DFT results

We ran Meep, on r2SCAN with the gap of HSE06 on Bi2Se2S [Pnma] and found that its polarization extinction ratio (PER) of the wire grid at 365 nm is 51.2 dB and its wire-grid polarizer transmittance at 365 nm is 57 %.